Calculated properties

When KAuNpS3 (Cmcm) is calculated with r²SCAN+rVV10, the formation enthalpy is -1.38 eV per atom.

When Ta₅Nb₂W (Pbam) is calculated with r²SCAN, the formation enthalpy is 0.03 eV per atom.